Task: estimate the r²SCAN result for MoNi6Au (P4/mmm).
Answer: ΔE_f 0.02 eV atom⁻¹

Q: What does r²SCAN give for Cr5Rh (P4/mmm)?
A: The partial DOS of Cr 3d states at E_F per eV and Cr atom is 0.51 and the partial DOS of Rh 4d states at E_F per eV and Rh atom is 1.20.

Q: What does r²SCAN+rVV10 give for In2HfF6 (P-3m1)?
A: The ΔE_hull is 69 meV atom⁻¹, the cohesive energy of the solid is 4.99 eV atom⁻¹, the D_calc is 5.57 g/cm^3 and the energy of formation including the spin-orbit interaction is -3.058 eV atom⁻¹.

Task: estimate the r²SCAN result for CoIrZnGe (F-43m).
Answer: number of electrons in occupied 4s states per Ge atom 1.4, centre of gravity of the occupied Ge 4s states with respect to the Fermi energy -10.29 eV, number of electrons in occupied 4p states per Ge atom 3.2 and centre of gravity of the occupied Ge 4p states with respect to the Fermi energy -5.11 eV

Q: What does HSE06 give for CsTlTeF6 (P3)?
A: The theoretical minimum direct band gap is 5.78 eV, the theoretical band-gap energy (incl. SOC) is 5.24 eV and the theoretical direct gap E_g,dir with spin-orbit coupling included is 5.38 eV.

Q: What does r²SCAN give for Fe6CoPt (P4/mmm) (remark: metallic, and in good metals electrons carry most of the heat)?
A: The Pugh's ductility index (B/G) is 2.12, the P-wave velocity V_P is 5.69 km/s, the shear sound velocity is 3.06 km/s, the average acoustic velocity is 3.42 km/s, the Debye temperature is 442 K and the lower limit of lattice thermal conductivity is 1.2 W m-1 K-1.

Q: What does r²SCAN+U give for SrFeSbO5 (C2/c)?
A: The Fe–O nearest-neighbor distance is 1.88 Å, the Sb–O nearest-neighbor distance is 1.96 Å and the Sr–O nearest-neighbor distance is 2.47 Å.

Q: What does r²SCAN give for HfNb3Co8 (R3m)?
A: The size of the spin moment per hafnium atom with spin-orbit interaction included is 0.22 Bohr magnetons and the net spin moment μ_S from a spin-orbit calculation is 11.69 μB per formula unit.